With DFT (r2SCAN), we obtain for an interstitial H2 molecule in amorphous InGaZnO4 (mean over sites beside voids) (remark: a learned potential made the glass; not checked against measurements) a lowest single-hop barrier for H$_2$ dissociation into a metal-bound H and a hydroxyl in charge state 0 of 0.51 eV and a minimum E$_a$ for one intersite jump of H$_2$ (q = 0) of 0.96 eV.